Relaxed structures from a DFT study of an O vacancy holding one H in amorphous In-W oxide (In:W = 5:1)

They can include metastable forms and reference structures, such as a clean host or a free molecule. Learned potentials proposed many of the starting structures, and made any amorphous part.

A periodic cell (In50O105W10), relaxed in r2SCAN:
165
Lattice="13.1715 0 0 0 13.1715 0 0 0 13.1715" pbc="T T T"
O 9.277 0.83 0.001
O 8.155 10.868 0.042
In 8.232 2.621 0.101
W 6.5 9.959 0.106
In 1.858 10.676 0.185
In 1.485 0.774 0.502
In 11.853 9.428 0.493
O 2.376 3.072 0.607
O 9.716 3.905 0.62
O 6.411 0.505 0.695
O 3.267 12.55 0.746
O 12.722 1.788 0.896
O 12.196 5.024 1.031
In 0.621 6.269 1.023
In 6.209 6.971 1.247
In 8.229 12.674 1.178
O 4.019 6.74 1.283
O 6.732 3.058 1.429
O 5.75 10.876 1.446
O 7.422 8.693 1.565
O 13.089 10.807 1.623
O 10.049 6.867 1.739
O 13.039 8.055 1.836
O 4.331 1.922 1.916
O 2.611 10.075 2.016
In 10.353 4.888 2.329
W 6.053 1.643 2.4
O 10.609 9.763 2.396
O 11.015 0.4 2.514
O 1.936 5.54 2.507
In 3.99 11.64 2.52
O 1.299 0.987 2.581
O 7.986 1.17 2.708
W 12.39 1.86 2.696
In 2.52 2.869 2.73
O 5.72 5.836 2.933
In 11.648 11.629 2.886
O 8.322 11.65 2.942
O 11.102 3.019 3.04
W 3.696 5.997 2.968
O 0.487 3.346 3.149
In 11.346 7.856 3.17
In 8.595 9.521 3.16
In 0.948 9.744 3.22
O 5.543 13.093 3.195
O 8.722 5.034 3.759
O 3.783 4.322 3.894
O 5.93 2.64 4.001
O 11.343 5.9 4.037
In 9.443 0.491 4.052
O 3.586 7.259 4.092
O 4.788 10.345 4.139
In 6.763 4.63 4.225
In 0.082 5.002 4.289
O 9.473 7.753 4.26
O 0.192 11.56 4.271
O 12.655 1.078 4.376
In 6.584 11.759 4.434
O 3.033 12.076 4.386
O 3.026 2.021 4.585
O 0.881 6.883 4.63
O 12.56 8.931 4.619
In 1.471 0.222 4.674
O 10.537 11.821 4.76
O 2.18 9.488 5.038
O 7.796 10.102 5.055
W 9.447 6.142 5.293
W 3.574 10.518 5.54
O 7.917 13.131 5.496
W 4.36 2.892 5.563
O 10.145 1.577 5.752
O 7.634 5.897 5.828
In 12.077 10.722 5.786
O 5.626 4.214 5.976
O 10.249 4.697 6.018
O 0.158 4.184 6.146
W 0.545 7.849 6.143
O 5.006 1.411 6.226
In 8.983 11.433 6.25
O 5.394 11.525 6.254
O 1.025 1.145 6.519
In 12.057 1.105 6.476
O 4.228 9.189 6.736
O 9.701 7.119 6.79
O 12.458 6.878 6.89
O 0.264 9.563 6.944
O 2.837 11.624 6.918
O 3.317 3.403 6.966
In 8.537 1.423 7.101
O 1.958 7.437 7.115
O 10.483 10.213 7.172
O 12.447 12.281 7.265
In 11.796 4.784 7.398
In 1.232 2.96 7.501
In 4.841 12.994 7.622
In 6.678 5.885 7.701
In 5.971 9.868 7.684
In 9.108 8.757 7.886
O 7.892 10.577 7.941
O 9.442 12.879 7.93
O 12.121 2.66 8.01
O 4.669 6.183 8.051
O 7.117 7.983 8.061
In 1.064 11.108 8.131
O 6.733 0.738 8.15
In 3.497 7.917 8.45
O 8.351 2.998 8.496
O 1.66 4.645 8.732
In 11.004 11.687 8.772
O 3.668 1.066 8.91
In 3.728 4.541 8.877
O 10.777 5.355 9.037
O 5.496 11.565 9.065
O 2.376 9.797 9.203
In 7.612 12.232 9.259
O 1.205 1.91 9.466
O 5.077 8.949 9.493
O 12.624 10.568 9.6
In 6.773 2.188 9.735
O 5.451 3.768 9.699
O 7.565 5.777 9.679
O 1.387 12.48 9.685
O 9.732 8.572 9.815
In 9.244 4.262 9.975
In 12.335 2.234 10.053
W 2.432 0.658 10.153
O 2.574 7.136 10.191
In 6.703 7.779 10.238
In 11.003 7.047 10.345
O 13.012 7.13 10.348
O 9.417 11.613 10.299
O 11.668 0.167 10.364
In 4.096 10.558 10.441
In 1.142 5.468 10.628
In 1.132 8.752 10.589
O 7.661 0.561 10.732
O 10.442 2.63 10.988
O 2.959 4.061 11.015
O 3.616 12.554 11.021
O 5.185 6.607 11.117
In 9.734 0.488 11.203
O 12.953 3.921 11.197
O 7.696 3.38 11.383
In 6.305 4.932 11.412
In 12.587 11.618 11.417
O 10.104 5.569 11.581
In 9.46 9.928 11.561
O 7.584 8.923 11.73
O 2.266 1.524 11.806
O 4.795 1.885 11.932
O 2.964 9.455 11.935
O 5.64 11.032 12.002
In 3.601 7.395 12.21
O 0.284 9.671 12.248
W 3.617 3.179 12.426
O 10.578 8.263 12.381
In 11.379 4.038 12.536
O 1.77 6.363 12.545
O 0.926 12.372 12.524
O 10.96 11.06 12.579
In 4.897 13.01 12.644
O 4.791 4.384 12.974
O 7.353 5.999 13.026
In 9.236 6.802 13.068
O 5.383 8.506 13.102

A periodic cell (HIn50O104W10, charge +1), relaxed in r2SCAN:
165
Lattice="13.1715 0 0 0 13.1715 0 0 0 13.1715" pbc="T T T"
O 5.406 8.505 0.002
In 8.298 2.843 0.089
W 6.494 9.963 0.208
In 1.781 10.575 0.223
O 8.208 10.819 0.386
In 1.534 0.594 0.458
O 6.524 0.369 0.561
O 2.566 3.347 0.619
O 9.714 4.224 0.605
In 11.777 9.476 0.634
O 3.248 12.311 0.713
O 12.736 1.689 0.83
O 12.298 4.916 1.036
In 0.6 6.333 1.063
In 8.643 12.711 1.093
O 4.054 6.618 1.21
In 6.235 6.835 1.199
O 4.412 1.685 1.262
O 7.393 8.552 1.58
O 5.769 10.79 1.614
O 13.038 10.896 1.712
O 7.118 2.766 1.782
O 10.094 6.954 1.851
O 13.021 8.112 1.904
O 2.518 9.862 2.04
W 5.976 1.252 2.203
In 10.482 4.953 2.441
O 10.214 13.152 2.41
O 1.511 0.991 2.459
In 3.895 11.357 2.523
W 12.608 2.135 2.568
In 2.819 2.672 2.583
O 1.933 5.72 2.592
O 10.604 9.789 2.552
O 7.588 0.27 2.833
O 5.762 5.485 2.761
O 11.025 2.899 2.86
W 3.806 5.905 2.929
In 11.631 11.795 3.01
O 0.673 3.349 3.131
In 8.64 9.22 3.058
O 5.165 12.997 3.142
In 11.404 7.826 3.335
In 0.882 9.712 3.294
O 5.551 2.345 3.665
In 6.998 4.026 3.73
O 8.697 5.257 3.734
O 12.479 0.829 3.789
O 3.669 4.232 3.813
O 11.796 5.83 3.825
In 9.311 0.982 4.037
O 3.91 7.146 4.076
H 8.301 2.629 4.212
In 0.527 5.174 4.25
O 4.788 10.289 4.237
O 0.233 11.555 4.337
O 9.456 7.75 4.398
O 2.985 11.964 4.4
In 1.475 0.184 4.537
O 3.03 1.872 4.493
O 7.982 10.572 4.479
In 6.452 11.992 4.493
O 1.132 7.092 4.733
O 12.558 8.958 4.722
O 10.708 12.052 4.951
O 2.159 9.481 5.173
O 7.924 0.083 5.518
W 4.389 2.756 5.463
W 9.113 6.19 5.453
O 5.79 3.902 5.562
W 3.568 10.508 5.616
O 10.201 1.725 5.814
O 10.147 4.813 5.933
In 12.114 10.752 5.864
O 7.433 5.893 6.031
O 0.246 4.268 6.057
In 9.046 11.549 6.137
O 0.837 1.268 6.195
O 5.009 1.275 6.16
W 0.586 7.907 6.253
O 5.416 11.525 6.293
In 11.975 1.012 6.514
O 12.431 6.896 6.821
O 4.221 9.196 6.848
O 3.355 3.364 6.86
O 9.587 7.172 6.909
O 2.89 11.662 7.003
In 8.522 1.496 7.118
O 0.259 9.601 7.057
In 11.788 4.814 7.223
O 10.47 10.277 7.185
O 1.892 7.444 7.34
In 1.23 2.978 7.397
O 12.524 12.305 7.365
O 7.877 10.646 7.738
In 4.84 12.977 7.682
In 5.946 9.883 7.8
O 12.201 2.693 7.949
O 9.486 12.954 7.929
In 6.663 5.915 7.96
O 4.64 6.189 8.015
In 9.107 8.861 7.957
O 6.72 0.769 8.16
O 7.117 8.059 8.217
In 1.102 11.116 8.224
O 8.359 3.026 8.528
In 3.52 7.916 8.537
O 1.716 4.596 8.733
In 3.753 4.489 8.798
In 11.015 11.711 8.795
O 3.722 1.125 8.927
O 10.831 5.343 8.934
O 5.552 11.566 9.138
In 7.671 12.256 9.2
O 2.375 9.808 9.306
O 1.282 1.972 9.462
O 5.625 3.933 9.469
O 5.063 8.964 9.61
O 12.62 10.6 9.664
O 1.436 12.584 9.66
In 6.745 2.191 9.764
O 7.692 5.889 9.806
In 9.314 4.29 9.931
O 9.753 8.607 9.872
In 12.399 2.289 10.004
W 2.486 0.725 10.173
In 11.042 7.052 10.219
O 2.607 7.119 10.257
O 13.044 7.123 10.285
O 9.428 11.595 10.295
O 11.682 0.219 10.367
In 6.74 7.878 10.377
In 4.079 10.554 10.534
In 1.199 5.471 10.623
O 7.718 0.574 10.682
In 1.125 8.732 10.676
O 10.517 2.722 10.956
O 3.614 12.55 11.007
In 9.751 0.628 11.117
O 3.16 4.098 11.071
O 13.042 3.924 11.188
O 5.234 6.646 11.187
O 7.741 3.404 11.348
In 6.38 4.979 11.351
O 10.226 5.606 11.511
In 12.495 11.611 11.477
In 9.492 9.939 11.622
O 4.88 1.827 11.664
O 7.572 9.111 11.786
O 2.338 1.545 11.9
O 2.935 9.414 11.999
O 5.625 11.043 12.14
In 3.594 7.373 12.255
O 0.183 9.634 12.315
W 3.789 3.134 12.433
O 0.949 12.282 12.438
In 11.444 4.095 12.496
O 10.554 8.302 12.491
O 1.704 6.436 12.557
In 4.847 13.032 12.633
O 10.882 11.147 12.697
O 5.119 4.197 12.958
O 7.453 6.002 12.966
O 9.333 1.066 13.084
In 9.391 6.666 13.137

A periodic cell (HIn50O104W10, charge +1), relaxed in HSE06:
165
Lattice="13.1715 0 0 0 13.1715 0 0 0 13.1715" pbc="T T T"
In 8.307 2.853 0.093
W 6.492 9.976 0.213
In 1.773 10.571 0.229
O 8.175 10.842 0.418
In 1.522 0.597 0.466
O 6.493 0.358 0.571
O 2.556 3.278 0.618
O 9.734 4.215 0.589
In 11.772 9.468 0.614
O 3.224 12.315 0.739
O 12.749 1.679 0.858
O 12.307 4.945 0.985
In 0.613 6.337 1.063
In 8.643 12.726 1.088
O 4.078 6.643 1.219
In 6.259 6.853 1.195
O 4.414 1.654 1.343
O 7.385 8.576 1.594
O 5.702 10.75 1.591
O 12.994 10.873 1.72
O 7.111 2.753 1.767
O 10.096 6.922 1.83
O 13.015 8.107 1.881
O 2.484 9.897 2.056
W 5.994 1.227 2.218
In 10.503 4.95 2.42
O 10.209 13.145 2.412
O 1.504 0.989 2.475
O 10.582 9.764 2.535
W 12.638 2.132 2.585
In 2.835 2.644 2.588
O 1.953 5.739 2.59
In 3.876 11.365 2.555
O 5.78 5.491 2.73
O 7.603 0.266 2.813
O 11.079 2.925 2.849
W 3.823 5.9 2.916
In 11.601 11.771 2.998
O 0.697 3.353 3.136
In 8.628 9.241 3.065
O 5.198 12.965 3.16
In 11.403 7.823 3.3
In 0.855 9.731 3.291
O 5.604 2.31 3.688
In 6.999 4.023 3.694
O 8.701 5.237 3.742
O 12.477 0.847 3.807
O 3.704 4.217 3.759
O 11.829 5.838 3.776
In 9.301 0.966 4.035
O 3.943 7.101 4.087
H 8.347 2.616 4.167
In 0.532 5.175 4.246
O 4.769 10.308 4.272
O 0.211 11.561 4.327
O 9.451 7.733 4.352
O 2.969 11.966 4.423
In 1.466 0.177 4.546
O 3.072 1.869 4.495
O 7.95 10.557 4.494
In 6.425 11.966 4.536
O 12.565 8.944 4.708
O 1.147 7.069 4.772
O 10.674 11.967 4.908
O 2.16 9.473 5.174
W 9.099 6.214 5.428
O 7.923 0.067 5.512
W 4.417 2.757 5.452
O 5.799 3.91 5.522
W 3.54 10.503 5.645
O 10.213 1.674 5.817
O 10.163 4.88 5.924
In 12.106 10.759 5.856
O 7.422 5.915 6.005
O 0.248 4.293 6.064
In 9.04 11.539 6.13
O 0.851 1.302 6.178
O 5.027 1.313 6.203
W 0.58 7.917 6.25
O 5.373 11.549 6.326
In 12.007 1.047 6.526
O 3.376 3.39 6.829
O 12.434 6.916 6.831
O 9.517 7.232 6.864
O 4.23 9.203 6.864
O 0.243 9.616 7.035
O 2.832 11.613 7.006
In 8.543 1.478 7.115
In 11.791 4.83 7.215
O 10.464 10.296 7.185
O 12.505 12.327 7.342
In 1.251 3.005 7.383
O 1.874 7.492 7.356
O 7.865 10.654 7.725
In 4.885 13.006 7.714
In 5.931 9.913 7.828
O 12.219 2.716 7.945
In 6.69 6.055 7.92
O 9.473 12.944 7.926
In 9.115 8.895 7.976
O 4.668 6.19 8.054
O 6.751 0.773 8.165
O 7.123 8.121 8.277
In 1.073 11.086 8.252
O 8.398 3.01 8.523
In 3.513 7.911 8.546
O 1.767 4.583 8.733
In 3.794 4.466 8.781
In 11.008 11.736 8.78
O 3.709 1.08 8.94
O 10.811 5.358 8.906
O 5.571 11.579 9.157
In 7.693 12.256 9.204
O 2.348 9.799 9.348
O 1.281 1.943 9.432
O 5.567 3.842 9.583
O 5.038 8.974 9.618
In 6.807 2.202 9.748
O 12.584 10.642 9.653
O 1.417 12.567 9.679
O 7.649 5.878 9.776
In 9.31 4.304 9.919
O 9.817 8.601 9.853
In 12.411 2.299 9.992
W 2.463 0.704 10.172
In 11.072 7.036 10.197
O 2.623 7.111 10.266
O 13.064 7.103 10.305
O 9.433 11.584 10.278
O 11.679 0.243 10.377
In 6.699 7.89 10.422
In 1.229 5.458 10.619
In 4.062 10.552 10.551
O 7.762 0.592 10.657
In 1.158 8.686 10.725
O 10.532 2.744 10.938
O 3.587 12.533 11.023
In 9.769 0.661 11.115
O 3.114 4.072 11.08
O 13.039 3.938 11.155
O 5.23 6.636 11.201
In 6.368 4.966 11.344
O 7.758 3.421 11.356
O 10.229 5.616 11.488
In 12.493 11.613 11.47
In 9.51 9.921 11.583
O 4.815 1.785 11.729
O 7.581 9.147 11.763
O 2.282 1.521 11.877
O 2.945 9.402 12.029
O 5.62 11.044 12.145
In 3.608 7.367 12.275
O 0.193 9.633 12.306
W 3.761 3.121 12.426
In 11.452 4.119 12.466
O 10.539 8.3 12.497
O 0.905 12.268 12.496
O 1.718 6.449 12.561
O 10.883 11.117 12.665
In 4.811 13.003 12.664
O 5.08 4.185 12.936
O 7.456 6.024 12.948
O 9.312 1.068 13.071
In 9.4 6.656 13.122
O 5.452 8.497 13.144

A periodic cell (HIn50O104W10, charge +1), relaxed in r2SCAN:
165
Lattice="13.1715 0 0 0 13.1715 0 0 0 13.1715" pbc="T T T"
O 9.41 0.777 0.112
In 8.368 2.615 0.101
W 6.518 9.966 0.112
O 8.165 10.897 0.066
In 1.827 10.668 0.19
In 1.512 0.823 0.467
In 11.845 9.413 0.5
O 2.388 3.152 0.579
O 9.765 3.997 0.595
O 6.471 0.516 0.799
O 12.805 2.07 0.783
O 3.292 12.586 0.786
H 10.991 0.397 1.123
O 12.237 5.045 1.104
In 0.681 6.268 1.063
In 6.258 6.978 1.211
O 4.063 6.725 1.267
In 8.293 12.616 1.287
O 5.689 10.933 1.379
O 7.372 8.731 1.584
O 13.094 10.75 1.632
O 4.347 2.116 1.725
O 7.224 2.746 1.815
O 10.023 6.865 1.785
O 13.039 8.031 1.863
O 11.44 0.29 1.987
O 2.599 9.999 1.99
W 5.889 1.59 2.376
In 10.365 4.889 2.378
O 10.564 9.771 2.413
O 1.356 1.124 2.521
O 2.025 5.453 2.514
In 3.958 11.534 2.511
W 12.492 1.997 2.611
In 2.493 3.06 2.709
O 11.024 2.92 2.931
O 5.787 5.815 2.909
In 11.668 11.599 2.913
W 3.792 6.018 2.965
O 8.024 11.496 2.958
O 0.447 3.416 3.236
In 11.324 7.868 3.185
In 8.552 9.465 3.235
In 0.941 9.673 3.211
O 5.545 13.166 3.239
O 8.744 5.014 3.795
O 3.865 4.363 3.924
In 9.327 0.678 3.999
O 5.919 2.59 3.966
O 3.658 7.312 4.048
O 11.352 5.907 4.059
O 4.799 10.363 4.149
O 12.52 0.98 4.159
In 6.796 4.569 4.218
O 9.459 7.733 4.288
O 0.223 11.55 4.252
In 0.101 5.112 4.369
O 3.037 12.08 4.354
O 3.06 2.059 4.471
In 6.555 11.704 4.518
In 1.455 0.223 4.558
O 0.945 6.971 4.584
O 12.54 8.953 4.621
O 10.546 11.9 4.709
O 2.175 9.484 5.042
O 7.828 10.067 5.172
W 9.441 6.135 5.341
O 7.873 13.157 5.52
W 4.358 2.865 5.551
W 3.551 10.524 5.566
O 10.133 1.609 5.781
In 12.081 10.759 5.776
O 7.636 5.861 5.861
O 5.667 4.125 5.956
O 10.27 4.697 6.043
W 0.567 7.887 6.139
O 4.97 1.356 6.188
O 0.202 4.232 6.179
In 9.007 11.495 6.243
O 0.96 1.232 6.324
O 5.358 11.528 6.291
In 12.033 1.11 6.412
O 4.234 9.197 6.735
O 12.476 6.882 6.831
O 9.697 7.123 6.827
O 0.257 9.576 6.941
O 2.784 11.612 6.893
O 3.314 3.37 6.951
In 8.549 1.443 7.143
O 1.964 7.451 7.125
O 10.496 10.257 7.158
O 12.471 12.311 7.255
In 11.818 4.782 7.418
In 1.234 2.946 7.501
In 5.994 9.871 7.69
In 4.901 13.021 7.659
In 6.735 5.901 7.757
In 9.124 8.803 7.883
O 12.156 2.657 8.003
O 4.708 6.158 8.048
O 7.905 10.607 7.964
O 9.455 12.896 7.95
O 7.144 7.994 8.087
O 6.758 0.758 8.21
In 1.056 11.101 8.153
In 3.524 7.897 8.449
O 8.405 2.986 8.579
O 1.72 4.61 8.76
In 11.023 11.714 8.768
O 3.685 1.062 8.914
In 3.778 4.506 8.876
O 10.79 5.366 9.03
O 5.511 11.57 9.082
O 2.389 9.79 9.198
In 7.632 12.227 9.305
O 1.221 1.875 9.434
O 5.085 8.946 9.489
O 12.622 10.567 9.592
O 5.508 3.761 9.717
O 7.619 5.788 9.729
O 1.401 12.464 9.714
In 6.823 2.178 9.807
O 9.749 8.577 9.818
In 12.357 2.219 10.048
In 9.318 4.245 10.027
W 2.455 0.647 10.16
O 2.608 7.13 10.198
In 11.037 7.057 10.329
O 13.048 7.122 10.321
In 6.727 7.803 10.255
O 9.448 11.61 10.316
O 11.698 0.155 10.374
In 4.107 10.555 10.443
In 1.186 5.465 10.634
In 1.157 8.743 10.592
O 7.699 0.544 10.815
O 3.617 12.548 11.039
O 10.491 2.592 11.07
O 3.071 4.08 11.056
O 5.221 6.615 11.14
In 9.776 0.441 11.246
O 13.016 3.902 11.181
O 7.735 3.373 11.445
In 6.351 4.946 11.406
In 12.603 11.602 11.415
O 10.243 5.525 11.575
In 9.479 9.916 11.572
O 7.564 9.004 11.716
O 2.302 1.552 11.793
O 2.961 9.467 11.938
O 4.845 1.825 11.977
O 5.67 11.053 11.976
In 3.621 7.412 12.203
O 0.272 9.669 12.236
O 10.581 8.243 12.395
W 3.696 3.17 12.456
In 11.527 3.978 12.607
O 1.789 6.383 12.557
O 10.968 11.071 12.597
O 0.904 12.388 12.57
In 4.935 12.954 12.666
O 4.926 4.319 13.019
O 7.412 6 13.013
In 9.353 6.662 13.076
O 5.391 8.522 13.09

A periodic cell (HIn50O104W10, charge +1), relaxed in HSE06:
165
Lattice="13.1715 0 0 0 13.1715 0 0 0 13.1715" pbc="T T T"
O 9.387 0.768 0.109
In 8.388 2.619 0.089
W 6.512 9.973 0.11
O 8.146 10.901 0.061
In 1.815 10.644 0.191
In 1.521 0.792 0.478
In 11.838 9.415 0.497
O 2.422 3.122 0.583
O 9.779 3.982 0.596
O 6.435 0.473 0.813
O 12.848 2.035 0.814
O 3.284 12.568 0.81
In 0.661 6.281 1.042
O 12.235 5.049 1.069
H 10.978 0.42 1.166
O 4.107 6.726 1.226
In 6.277 6.991 1.211
In 8.26 12.617 1.274
O 5.666 10.888 1.384
O 7.381 8.737 1.575
O 13.062 10.74 1.643
O 4.359 2.083 1.749
O 7.216 2.706 1.771
O 10.031 6.844 1.77
O 13.013 8.028 1.848
O 11.442 0.304 2.015
O 2.565 10.008 1.996
W 5.898 1.576 2.384
In 10.36 4.885 2.371
O 2.047 5.506 2.438
O 10.555 9.766 2.423
O 1.371 1.121 2.537
In 3.946 11.511 2.526
W 12.527 1.999 2.62
In 2.511 3.038 2.708
O 11.085 2.948 2.929
O 5.789 5.813 2.88
W 3.788 6.015 2.917
O 8.011 11.509 2.943
In 11.648 11.601 2.916
O 0.483 3.435 3.235
In 11.315 7.865 3.171
In 8.546 9.49 3.221
In 0.919 9.691 3.216
O 5.565 13.17 3.258
O 8.737 5.017 3.805
O 3.847 4.362 3.864
In 9.305 0.699 4.01
O 5.935 2.601 3.952
O 11.337 5.909 4.048
O 3.665 7.293 4.003
O 12.549 0.998 4.164
In 6.784 4.594 4.204
O 4.797 10.387 4.165
O 9.448 7.726 4.259
O 0.203 11.545 4.25
In 0.05 5.081 4.402
O 3.024 12.073 4.358
O 3.093 2.058 4.474
In 6.553 11.707 4.531
In 1.451 0.207 4.571
O 0.936 6.912 4.62
O 12.556 8.927 4.616
O 10.552 11.87 4.712
O 2.195 9.472 5.018
O 7.833 10.086 5.147
W 9.425 6.158 5.33
W 4.366 2.873 5.543
O 7.881 13.147 5.542
W 3.536 10.516 5.575
O 10.151 1.595 5.8
In 12.078 10.75 5.777
O 5.636 4.161 5.905
O 7.628 5.876 5.862
O 10.26 4.743 6.047
W 0.554 7.868 6.138
O 5.005 1.403 6.216
O 0.171 4.224 6.211
In 9.013 11.489 6.232
O 0.962 1.247 6.319
O 5.331 11.551 6.305
In 12.049 1.105 6.425
O 4.245 9.211 6.742
O 12.478 6.88 6.85
O 9.657 7.167 6.792
O 3.317 3.377 6.931
O 0.246 9.568 6.922
O 2.721 11.558 6.871
O 1.952 7.476 7.127
In 8.582 1.436 7.158
O 10.489 10.265 7.159
O 12.462 12.308 7.246
In 11.786 4.757 7.433
In 1.242 2.949 7.506
In 6.744 5.983 7.75
In 5.98 9.902 7.717
In 4.962 13.05 7.67
In 9.127 8.825 7.905
O 7.898 10.619 7.949
O 12.161 2.648 8.023
O 9.46 12.888 7.956
O 4.721 6.163 8.063
O 7.146 8.038 8.13
O 6.792 0.773 8.22
In 1.034 11.06 8.172
In 3.514 7.895 8.45
O 8.437 2.98 8.584
O 1.758 4.59 8.768
In 11.021 11.723 8.761
O 3.685 1.02 8.917
In 3.806 4.498 8.868
O 10.776 5.377 9.032
O 5.532 11.584 9.096
O 2.367 9.776 9.233
In 7.659 12.235 9.301
O 1.23 1.865 9.44
O 5.062 8.957 9.49
O 12.598 10.607 9.594
O 7.594 5.795 9.716
O 1.411 12.464 9.693
In 6.861 2.196 9.802
O 5.492 3.726 9.755
O 9.802 8.591 9.81
In 9.313 4.26 10.026
In 12.367 2.221 10.061
W 2.452 0.632 10.153
O 2.622 7.116 10.196
In 11.054 7.06 10.325
O 13.058 7.11 10.332
In 6.691 7.814 10.28
O 9.458 11.616 10.317
O 11.702 0.174 10.408
In 4.098 10.553 10.454
In 1.201 5.456 10.624
In 1.19 8.699 10.639
O 7.743 0.567 10.785
O 3.596 12.528 11.047
O 10.499 2.614 11.071
O 3.06 4.057 11.065
O 5.217 6.608 11.148
O 13.006 3.918 11.165
In 9.789 0.453 11.25
O 7.747 3.391 11.447
In 6.351 4.946 11.405
In 12.598 11.601 11.423
O 10.23 5.551 11.569
In 9.482 9.916 11.557
O 7.567 9.029 11.689
O 2.291 1.52 11.792
O 4.821 1.79 11.983
O 2.967 9.445 11.956
O 5.654 11.057 11.992
In 3.629 7.394 12.219
O 0.272 9.66 12.234
W 3.695 3.144 12.443
O 10.569 8.253 12.402
O 1.77 6.415 12.541
In 11.509 4.026 12.574
O 10.97 11.051 12.583
O 0.897 12.36 12.593
In 4.899 12.941 12.682
O 4.93 4.278 12.992
O 7.416 6.027 12.998
In 9.348 6.685 13.072
O 5.425 8.521 13.061

A periodic cell (HIn50O104W10, charge +1), relaxed in r2SCAN:
165
Lattice="13.1715 0 0 0 13.1715 0 0 0 13.1715" pbc="T T T"
O 8.254 10.872 0.028
W 6.576 10.036 0.138
In 8.184 2.56 0.156
In 1.834 10.682 0.225
In 1.548 0.809 0.49
O 2.334 3.132 0.575
O 9.695 3.883 0.58
In 11.892 9.412 0.559
O 6.43 0.768 0.715
O 12.791 1.899 0.786
O 3.347 12.553 0.779
In 9.621 12.327 0.878
O 12.19 4.996 1.058
In 0.644 6.2 1.052
O 4.024 6.736 1.249
In 6.216 7.021 1.22
O 7.474 8.719 1.547
O 5.848 10.957 1.486
O 10.08 6.864 1.72
O 0.011 10.752 1.676
O 4.242 2.063 1.778
O 7.088 2.934 1.886
O 13.088 8.002 1.877
O 2.657 9.971 1.995
O 11.204 0.21 2.109
W 5.847 1.583 2.308
In 10.326 4.857 2.302
O 10.686 9.764 2.392
O 1.294 1.027 2.539
O 2.003 5.39 2.475
In 4.008 11.506 2.511
W 12.381 1.789 2.563
In 2.397 3.046 2.719
O 8.662 11.729 2.653
O 11.005 2.865 2.926
O 5.749 5.85 2.911
W 3.757 5.999 2.95
In 11.88 11.675 3.042
In 8.658 9.486 3.111
O 0.361 3.309 3.184
In 11.358 7.824 3.183
In 1.008 9.608 3.232
O 5.596 13.135 3.193
H 9.263 11.899 3.408
O 8.717 5.026 3.743
O 3.84 4.371 3.927
In 9.177 1.381 3.971
O 5.836 2.562 3.969
O 11.295 5.865 4.027
O 3.568 7.298 4.018
In 6.775 4.493 4.107
O 12.551 0.894 4.221
O 9.455 7.761 4.236
O 4.835 10.372 4.184
In 0.005 4.98 4.318
O 0.34 11.475 4.365
O 3.086 12.082 4.362
O 3.001 2.074 4.48
In 1.5 0.23 4.608
O 0.896 6.824 4.639
O 12.591 8.874 4.641
In 6.499 11.855 4.596
O 10.604 11.69 4.719
O 7.871 10.305 4.869
O 2.217 9.453 5.047
W 9.389 6.155 5.298
O 7.904 0.041 5.487
W 4.353 2.868 5.522
W 3.558 10.525 5.574
O 7.588 5.902 5.794
In 12.101 10.653 5.824
O 10.168 1.678 5.869
O 5.682 4.111 5.933
O 10.187 4.724 6.044
O 4.897 1.333 6.171
O 0.127 4.176 6.16
W 0.549 7.791 6.161
In 9.062 11.574 6.187
O 5.346 11.534 6.335
In 12.071 1.098 6.418
O 1.001 1.201 6.398
O 9.652 7.174 6.768
O 4.227 9.204 6.771
O 3.317 3.413 6.934
O 12.452 6.83 6.895
O 2.771 11.612 6.895
O 0.273 9.501 6.99
In 8.526 1.481 7.148
O 1.969 7.388 7.129
O 10.469 10.275 7.192
O 12.471 12.276 7.263
In 11.749 4.735 7.409
In 1.238 2.972 7.484
In 6.697 5.925 7.698
In 4.856 13.032 7.677
In 5.952 9.882 7.754
O 7.877 10.638 7.836
In 9.098 8.823 7.877
O 12.166 2.657 8.013
O 9.442 12.937 7.976
O 4.69 6.202 8.065
O 7.119 8.021 8.095
O 6.721 0.777 8.157
In 1.039 11.101 8.156
In 3.484 7.925 8.469
O 8.32 3.031 8.56
O 1.681 4.645 8.748
In 3.738 4.54 8.845
In 11.017 11.728 8.773
O 3.698 1.097 8.931
O 10.734 5.386 9.018
O 5.507 11.579 9.111
O 2.369 9.819 9.229
In 7.626 12.239 9.236
O 1.247 1.922 9.445
O 5.057 8.958 9.539
O 5.434 3.797 9.734
O 7.544 5.799 9.706
O 12.597 10.614 9.657
O 1.403 12.495 9.697
In 6.728 2.21 9.764
O 9.748 8.6 9.8
In 9.218 4.313 10.003
In 12.392 2.281 10.051
W 2.454 0.669 10.162
O 2.579 7.169 10.22
In 11.016 7.062 10.301
O 13.019 7.162 10.335
In 6.686 7.785 10.271
O 9.447 11.635 10.316
O 11.685 0.217 10.373
In 4.09 10.573 10.485
In 1.161 5.504 10.63
In 1.123 8.781 10.624
O 7.628 0.566 10.715
O 10.462 2.709 10.906
In 9.703 0.662 11.019
O 3.625 12.57 11.046
O 2.999 4.122 11.06
O 12.965 3.967 11.202
O 5.192 6.636 11.21
O 7.667 3.363 11.447
In 6.302 4.945 11.443
In 9.461 9.932 11.524
In 12.575 11.697 11.455
O 10.121 5.629 11.587
O 7.593 8.934 11.736
O 2.265 1.555 11.798
O 4.785 1.87 11.908
O 2.935 9.481 11.965
O 5.694 11.092 12.025
In 3.59 7.434 12.249
O 0.221 9.739 12.25
W 3.628 3.189 12.44
O 10.592 8.362 12.399
In 11.376 4.051 12.533
O 1.741 6.421 12.554
O 0.935 12.39 12.571
In 4.968 13.025 12.643
O 10.937 11.206 12.761
O 9.365 0.886 13.038
O 4.861 4.316 13.039
O 7.375 6.019 13.043
In 9.245 6.866 13.059
O 5.405 8.612 13.158
